First-principles data

| crystal | case | method | remark | result |
|---|---|---|---|---|
| SiH3CH3 adsorbed on Si-terminated Mo3Si(110) precovered with 7.4 CH3 per nm² | 1.35 nm² cell | optB88-vdW//rev-vdW-DF2 | the same calculation in rev-vdW-DF2 missed its lab check on clean surfaces; the layer rearranges into a higher form than its reference, and a lower one may exist; the layer has a lower arrangement that the search missed | adsorption energy ΔE_ads (exothermic negative) -0.14 eV; shift in adsorption energy vs. the clean surface (positive if weaker) 1.16 eV |
| N2 on Ru(0001) with 1.3 hfac nm⁻² preadsorbed | 1.59 nm² cell, hfac: hexafluoroacetylacetonate | rev-vdW-DF2 | this method missed its lab check on clean surfaces | adsorption energy ΔE_ads (exothermic negative) -0.79 eV |
| atomic Cl on tetragonal-phase WSi2(112), Si termination, precovered by 4.8 Cl per nm² | lateral cell area: 1.24 nm² | RPBE//rev-vdW-DF2 | the same calculation in rev-vdW-DF2 missed its lab check on clean surfaces; the surface itself rearranges | adsorption energy ΔE_ads (exothermic negative) -2.30 eV; shift in adsorption energy vs. the clean surface (positive if weaker) 1.19 eV |
| MoCl4 adsorbed on Mo(321) with an Al precoverage of 5.4 nm⁻² | lateral cell area: 1.11 nm² | RPBE//rev-vdW-DF2 | the same calculation in rev-vdW-DF2 missed its lab check on clean surfaces; it may split as it lands | adsorption energy ΔE_ads (exothermic negative) -2.69 eV |
| H2 adsorbate on the Ir(111) slab with a pre-existing adlayer of 2.5 Cp rings/nm² | lateral cell area: 1.61 nm² | rev-vdW-DF2 | this method missed its lab check on clean surfaces | adsorption energy ΔE_ads (exothermic negative) -0.11 eV |
| GaEt3 adsorbed on bare monoclinic HfO2(001) | coverage 0.95 per nm², intact | rev-vdW-DF2//r2SCAN+rVV10 | not checked against measurements; the surface is metastable, as it has a lower form | adsorbate binding energy Eb (more negative = stronger binding) -1.49 eV |
| atomic Cl adsorbed on Ni-terminated δ-Ni2Si(100) (axes b < a < c) precovered with 5.7 I per nm² | 1.05 nm² cell | RPBE//rev-vdW-DF2 | the same calculation in rev-vdW-DF2 missed its lab check on clean surfaces | adsorption energy ΔE_ads (exothermic negative) -2.27 eV; shift in adsorption energy vs. the clean surface (positive if weaker) 0.81 eV |
| SiH2I2 adsorbed on Si-terminated TaSi2(10-12) with 11.8 × 10¹⁴ atoms/cm² of predeposited Si | lateral cell area: 1.53 nm² | r2SCAN+rVV10//rev-vdW-DF2 | the same calculation in rev-vdW-DF2 missed its lab check on clean surfaces | adsorption energy ΔE_ads (exothermic negative) -0.68 eV |
| adsorbed Al(C2H5)2F on Al-terminated NiAl(100) | - | RPBE//rev-vdW-DF2 | the same calculation in rev-vdW-DF2 missed its lab check; some starts fell apart, so it may be short-lived | adsorption energy ΔE_ads (exothermic negative) -1.09 eV; formation energy relative to Al(s), CH4(g), HF(g) and H2(g) 0.85 eV |
| HCHO on the mixed aluminum/ruthenium-terminated RuAl (110) surface | - | rev-vdW-DF2 | this method missed its lab check | adsorption energy ΔE_ads (exothermic negative) -1.72 eV; formation energy taking CH4(g), H2O(g) and H2(g) as reference states 0.61 eV |
| Co(CO)4 on Al/Co-terminated CoAl(110) with 14.3 preadsorbed Al atoms/nm² | lateral cell area: 0.91 nm² | rev-vdW-DF2 | this method missed its lab check on clean surfaces | adsorption energy ΔE_ads (exothermic negative) -2.50 eV |
| acetic acid adsorbed on α-cristobalite SiO2(101) with 4.9 OCH3 per nm² | not dissociated, surface concentration 0.61E14 cm-2 | ωB97M-V//r2SCAN+rVV10 | not checked against measurements; distant slab atoms move, so it may depend on the cell's size | adsorbate binding energy Eb (more negative = stronger binding) -0.61 eV |
| aniline adsorbed on hydroxylated tetragonal SrTiO3(001), SrO-ended, with 3.3 OH that bridge two Sr and 3.3 lattice OH per nm² | not dissociated, surface concentration 0.83E14 cm-2 | ωB97M-V//r2SCAN+rVV10 | not checked against measurements; the real surface's reconstruction is left out; the surface is metastable, as it has a lower form; a bond of the surface opens | adsorbate binding energy Eb (more negative = stronger binding) -1.21 eV |
| AlI3* on Al-terminated θ-CuAl2(001) with 2.2 dmap/nm² | 1.83 nm² cell, dmap: 1-dimethylamino-2-propoxide | optB88-vdW//rev-vdW-DF2 | the same calculation in rev-vdW-DF2 missed its lab check on clean surfaces; the surface itself rearranges | adsorption energy ΔE_ads (exothermic negative) -2.30 eV |
| adsorbed AlI on Al-terminated Ni2Al3(10-11) | - | optB88-vdW//rev-vdW-DF2 | the same calculation in rev-vdW-DF2 missed its lab check | adsorption energy ΔE_ads (exothermic negative) -2.31 eV; E_f [reference phases: Al(s), HI(g), H2(g)] -1.99 eV |
| EtSH adsorbed on fluorinated rutile GeO2(110), with 5.6 terminal F and 5.6 bridging F per nm² | not dissociated, surface concentration 0.93E14 cm-2 | r2SCAN+rVV10 | not checked against measurements; the gap nearly closes, so it's sensitive to the cell and method; depends on the slab's thickness | adsorbate binding energy Eb (more negative = stronger binding) -0.50 eV |
| GaMe3 adsorbed on fluorinated anatase TiO2(001), with 4.7 terminal F per nm² | not dissociated, surface concentration 0.78E14 cm-2 | RPBE-D3//r2SCAN+rVV10 | not checked against measurements; the real surface's reconstruction is left out | adsorbate binding energy Eb (more negative = stronger binding) -0.52 eV |
| Al(CH3)3 adsorbed on Rh(211) precovered with 1.7 acac per nm² | 1.78 nm² cell, acac: acetylacetonate | RPBE//rev-vdW-DF2 | the same calculation in rev-vdW-DF2 missed its lab check on clean surfaces; an adsorbed state may be short-lived; it may split as it lands | adsorption energy ΔE_ads (exothermic negative) -0.94 eV |
| θ-TaN(0001) with a full layer of NH in the next N sites and adsorbed MoCl5 | not dissociated, surface concentration 1.12E14 cm-2 | rev-vdW-DF2 | not checked against measurements; an idealized termination | adsorbate binding energy Eb (more negative = stronger binding) -1.58 eV |
| AlCl3 on Al/Rh-terminated RhAl(110) with 15.8 preadsorbed Al atoms/nm² | lateral cell area: 1.01 nm² | RPBE//rev-vdW-DF2 | the same calculation in rev-vdW-DF2 missed its lab check on clean surfaces; the surface itself rearranges | adsorption energy ΔE_ads (exothermic negative) -1.11 eV |
| HNMe2 adsorbed on bare GaSb(110) | coverage 0.63 per nm², intact | RPBE-D3//r2SCAN+rVV10 | the same calculation in r2SCAN+rVV10 missed its lab check | adsorbate binding energy Eb (more negative = stronger binding) -1.10 eV |
| SiF4 on the 2×1 Ge(100) surface, each dimer half OH- and half H-terminated, with the OH ends all on one side of the row | not dissociated, surface concentration 0.78E14 cm-2 | ωB97M-V//r2SCAN+rVV10 | not checked against measurements | adsorbate binding energy Eb (more negative = stronger binding) -0.68 eV |
| pyridine adsorbed on a free monolayer of MoSe2 | not dissociated, surface concentration 0.66E14 cm-2 | HSE06-D3//r2SCAN+rVV10 | not checked against measurements | adsorbate binding energy Eb (more negative = stronger binding) -0.67 eV |
| Ni(EtCp)2 adsorbed on Ni/Si-terminated NiSi(111) precovered with 7.8 Ni per nm² | 1.54 nm² cell | r2SCAN+rVV10//rev-vdW-DF2 | the same calculation in rev-vdW-DF2 missed its lab check on clean surfaces; an adsorbate's ring lies on the surface, and has nearly left its metal | adsorption energy ΔE_ads (exothermic negative) -2.60 eV |
| HNMe2 adsorbed on fluorinated MgO(111), with 13.1 bridging F per nm² | not dissociated, surface concentration 1.09E14 cm-2 | ωB97M-V//r2SCAN+rVV10 | not checked against measurements | adsorbate binding energy Eb (more negative = stronger binding) -0.34 eV |
| Cl adatom on CH3-precovered, Si-terminated NiSi2(111) (5.2 CH3 per nm²) | lateral cell area: 1.15 nm² | optB88-vdW//rev-vdW-DF2 | the same calculation in rev-vdW-DF2 missed its lab check on clean surfaces | adsorption energy ΔE_ads (exothermic negative) -3.59 eV; shift in adsorption energy vs. the clean surface (positive if weaker) -0.03 eV |
| AlH(CH3)2 adsorbed on the mixed aluminum/scandium-terminated (111) face of Al3Sc already covered with 5.2 iodine atoms per square nanometer | lateral cell area: 1.16 nm² | RPBE//rev-vdW-DF2 | the same calculation in rev-vdW-DF2 missed its lab check on clean surfaces; an adsorbed state may be short-lived | adsorption energy ΔE_ads (exothermic negative) -0.20 eV |
| EtSH adsorbed on GaAs(100)-(2×2), ending in As dimers with one H each | not dissociated, surface concentration 0.78E14 cm-2 | ωB97M-V//r2SCAN+rVV10 | not checked against measurements | adsorbate binding energy Eb (more negative = stronger binding) -0.52 eV |
| RuCp2 adsorbed on bare amorphous Al2O3 | coverage 0.90 per nm², intact | ωB97M-V//r2SCAN+rVV10 | not checked against measurements; one small patch, and a learned potential made the glass; a bond of the surface opens | adsorbate binding energy Eb (more negative = stronger binding) -1.28 eV |
| NiCl2(ads) on Ni(111) | - | r2SCAN+rVV10//rev-vdW-DF2 | the same calculation in rev-vdW-DF2 missed its lab check | adsorption energy ΔE_ads (exothermic negative) -3.24 eV; E_f [reference phases: Ni(s), HCl(g), H2(g)] -2.16 eV |
| SiH3Cl adsorbed on Si-terminated PtSi(011) (axes b < a < c) precovered with 6.3 Cl per nm² | 1.58 nm² cell | r2SCAN+rVV10//rev-vdW-DF2 | the same calculation in rev-vdW-DF2 missed its lab check on clean surfaces | adsorption energy ΔE_ads (exothermic negative) -0.28 eV; shift in adsorption energy vs. the clean surface (positive if weaker) 0.07 eV |
| SiF3CH3 on the mixed cobalt/silicon-terminated CoSi2 (110) surface | - | rev-vdW-DF2 | this method missed its lab check | adsorption energy ΔE_ads (exothermic negative) -0.29 eV; formation energy referenced to gas-phase CH4, SiH4, HF and H2 -4.16 eV |